Task: estimate the DFT (r2SCAN) result for an O atom (bonded to 2 In and 1 Ga; to 3 In and 1 Ga without the defect; 3.59 Å from the defect) at interstitial H (charge -1; as a hydroxyl; nearest metals Ga at 2.5 Å, Ga at 2.7 Å, In at 2.7 Å, Zn at 2.7 Å and Ga at 2.8 Å) in InGaZnO4 in the amorphous state (remark: not checked against measurements; a learned potential made the glass; it may ionize in a larger cell; metals trap two of the electrons, and in HSE06 such forms are almost never as stable as charge +1; includes a lasting rearrangement of the glass; without the cell's charged background, about 0.2 eV higher per unit of positive charge; with the core hole its sign may differ).
Answer: initial-state O 1s binding-energy shift (relative to its element's mean in the defect-free film) 0.10 eV and initial-state O 1s binding-energy shift (relative to the same atom without the defect) -0.35 eV